## Hg3BeS4 [No. 215], at 0.5 GPa
rSCAN results
harmonic mean of the directional hole effective masses: 0.872 m₀
optical transition energy (median): 4.771 eV

## C2H12Ga2N2 [P21/c], at 2 GPa
DFT (LDA) results
remark: doubtful
harmonic mean of the directional hole effective masses: 1.718 m₀